Calculated properties

Formula  Symmetry  System  Method  Result
HfNb3O6  R-3, #148  start: r²SCAN  GW (G₀W₀@r²SCAN)  theoretical VBM–CBM gap 2.1 eV
Cs2VSbO6  Pnma, #62  -  HSE06  theoretical direct band gap 4.44 eV
In12Sb10S3  R3, #146  temperature: 300  Boltzmann equation in PET-MAD, on a structure that the potential relaxed and DFT didn't  relative coherence contribution to the lattice thermal conductivity at 300 K (BTE, machine-learned potential) 2.85 %; 4ph share of the total scattering rate of heat-carrying phonons at 300 K (phonon BTE with an ML potential) 14.6 %; phonon mean free path at which the normalized cumulative κ_L reaches 0.5 (BTE with an MLFF, T = 300 K) 220.6 nm; 300 K lattice thermal conductivity (LTC) along a from the Peierls–Boltzmann equation using a machine-learned potential 3.87 W/(m·K); lattice thermal conductivity along the b axis at 300 K from the Boltzmann transport equation with a machine-learning potential 3.87 W/(m·K); κ_ph ∥ c (300 K, BTE, ML potential) 3.90 W/(m·K)
Li2Ge2S5  Pmm2  -  r²SCAN+rVV10  bulk modulus 36 GPa
WMoTe4  Pmma  (100) surface  r2SCAN  surface energy γ 0.0 J m-2
LiGeTe2  R-3m  -  r²SCAN+rVV10  cell volume per atom 25 Å³ per atom
Al2CS  R-3m  -  rev-vdW-DF2  D_calc 2.63 g/cm³; energy relative to the most stable decomposition products -25 meV per atom
Nb2Mo4O17  P-1, #2  -  r2SCAN  optical permittivity ε_opt 5.03; lowest zone-center optical phonon frequency 18 cm-1; highest Γ-point phonon frequency including LO–TO splitting 1037 cm-1; mean infrared-active phonon frequency 192 cm-1